First-principles data

protolytic equilibrium [Si(C6H5O2)(OH)3] ⇌ [Si(C6H4O2)(OH)3]⁻ + H⁺ in aqueous medium, ligand, in any protonation state: catecholate / ωB97M-V/SMD//B3LYP-D4 with no outer waters and a literature proton hydration energy (remark: this method missed its lab check; the method's mean absolute error on like measurements is 4.1 log units) / pKa value at 25 °C: 3.1 / ΔrG⦵(25 °C): 17.9 kJ mol⁻¹
aqueous deprotonation reaction [Co(H3SiO4)(H2O)5]⁺ → [Co(H3SiO4)(OH)(H2O)4] + H⁺, ligand, in any protonation state: silicate / ωB97M-V/SMD//B3LYP-D4 with no outer waters and a literature proton hydration energy (remark: this method missed its lab check; the method's mean absolute error on like measurements is 4.1 log units) / pKa value at 25 °C: 8.8 / ΔrG⦵(25 °C): 50.2 kJ mol⁻¹
the aqueous equilibrium [Sr(OH)(H2O)7]⁺ ⇌ [Sr(OH)2(H2O)6] + H⁺ / ωB97M-V/C-PCM//B3LYP-D4 with no outer waters and a literature proton hydration energy (remark: the same calculation in ωB97M-V/SMD missed its lab check) / pKa value at 25 °C: 17.7
protolytic equilibrium [Co(C2O4)(H2O)4] ⇌ [Co(C2O4)(OH)(H2O)3]⁻ + H⁺ in aqueous medium, ligand, in any protonation state: oxalate / r2SCAN-D4/SMD//B3LYP-D4 with 12 explicit outer waters (remark: the same calculation in ωB97M-V/SMD missed its lab check; the method's mean absolute error on like measurements is 2.6 log units) / pKa value at 25 °C: 9.9